DFT results

At the r2SCAN molecular dynamics level, one impact of a neutral 25 eV Ne atom on Br-Si(100)(2×1) with one Si-Br bond on each dimer atom (incident along the normal, on a line that passes 0.93 Å from Br 2.1 Å above the top and 0.70 Å from Si at the top, slab at 0 K, depths below the host's highest atom, negative above it) (remark: one trajectory, not a mean) shows an E$_{kin}$ of the slab at 0.8 fs of 0.00 eV, an E$_{kin}$ of the slab at 5 fs of 0.00 eV, an E$_{kin}$ of the slab at 9.3 fs of 0.00 eV, an E$_{kin}$ of the slab at 13.7 fs of 0.18 eV, an E$_{kin}$ of the slab at 16.9 fs of 1.30 eV and an E$_{kin}$ of the slab at 19.5 fs of 3.29 eV. According to optB88-vdW//rev-vdW-DF2, COOH adsorbed on Mo(321) precovered with 1.8 acac per nm² (1.67 nm² cell, acac: acetylacetonate) (remark: the same calculation in rev-vdW-DF2 missed its lab check on clean surfaces; the layer has a lower arrangement that the search missed; the clean surface's cell may differ in width) has a shift in adsorption energy vs. the clean surface (positive if weaker) of -0.08 eV. According to r2SCAN+rVV10 on rev-vdW-DF2 geometries, an ordered monolayer of the thiol C6H5F9S (R-SH → RS* + ½ H2, R = 1H,1H,2H,2H-perfluorohexyl) on bare Ru(0001) (2.65 molecules per nm², 1 per cell) (remark: this kind of calculation missed its lab check; such changes were mostly too negative) has a work function shift relative to the uncoated surface of -0.32 eV. At the DD-PBE0 on HSE06 geometries level, a defect pair of Sc at the Hf position and Si at the Hf position in o-hafnium oxide (Pca2$_1$) (charge -2, spin 1/2, about C1 symmetry, nucleus: Sc with 7 O at 2.13 to 2.35 Å, part of the defect, 3.25 Å from the atom with the most spin) (remark: the electron may be partly the host's own) shows an atomic spin population (Voronoi partitioning) of 0.008 electrons. At the HSE06 hybrid DFT level, a defect pair of Sc at the Al position and Ti at the Al position in wurtzite aluminum nitride (P6$_3$mc) (charge 0, spin 1/2, about Cs symmetry, nucleus: Al with 4 N at 1.88 to 1.91 Å, 3.02 Å from the atom with the most spin) (remark: the sign means little, as η is near 1) shows a ²⁷Al C$_Q$ of -2.15 MHz and an asymmetry parameter of the electric-field-gradient (EFG) tensor of 0.93. According to RPBE//rev-vdW-DF2, the reaction Ir(C2H4)2(acac)* → Ir(CH3C(O)CC(CH3)O)(C2H4)2* + H* on Ir(211) precovered with 2.2 Si per nm² (1.82 nm² cell, acac: acetylacetonate) (remark: an adsorbed state may be short-lived) has an activation barrier relative to the adsorbed reactant of 1.01 eV. At the RPBE//rev-vdW-DF2 level, SiH$_3$CH$_3$ adsorbed on Si-terminated CoSi$_2$(111) precovered with 4.0 (Cp) per nm² (1.49 nm² cell) (remark: the same calculation in rev-vdW-DF2 missed its lab check on clean surfaces; the layer has a lower arrangement that the search missed) shows an adsorption energy ΔE$_{ads}$ (exothermic negative) of 0.23 eV. At the HSE06-D3(BJ)//r2SCAN+rVV10 with a ωB97M-V cluster correction level, the etch step (*Ge)GeH2Cl + HF(g) + H2O(g) → *GeH + GeH2ClF(g) + H2O(g) (HF breaking the last Ge-Ge back bond, with H2O as the proton's relay) on Ge(111):H (1 H per top Ge) (1.25 nm² cell) (remark: r2SCAN+rVV10 missed its lab check on barriers; a barrierless path may exist) shows an E$_a$ (from the adsorbed state) of 1.63 eV, a transition-state energy relative to the separated reactants of 0.93 eV and a reverse barrier from the adsorbed products of 1.34 eV.